Crystal	Symmetry	Functional	Density [g/cc]	Energy above the convex hull of competing phases [meV atom⁻¹]	E_coh [eV per atom]
Na3BrCl2	P-3m1	DFT-r2SCAN	2.60	6	3.19